Computed values

| compound | symmetry | case | method | remark | surface formation energy with respect to the bulk and H2 molecules [J/m^2] |
|---|---|---|---|---|---|
| 2H-silicon carbide | P63mc | (10-10)-oriented surface, 10.7-Å-thick slab passivated with hydrogen | GGA-PBEsol | - | -0.014 |
| diamond-cubic Ge | Fd-3m | (001) surface, 14.4 Å film, hydrogen-capped | GGA-PBEsol | doubtful: it includes the strain energy of another functional's geometry | 0.480 |
| zinc-blende SiGe | - | (110)-oriented surface, 3.9-Å-thick slab passivated with hydrogen | GGA-PBEsol | - | 0.235 |
| SnSi2Ge3 | P3m1 | (11-20) surface, 8.1 Å film, hydrogen-capped | MACE-MPA-0 (machine-learned potential) | - | 0.169 |
| C | Fd-3m | (110) surface, 15.1 Å film, hydrogen-capped | GGA-PBEsol | - | -0.797 |
| diamond cubic Si | Fd-3m | (110) surface, 3.8 Å film, hydrogen-capped | GGA-PBEsol | - | 0.172 |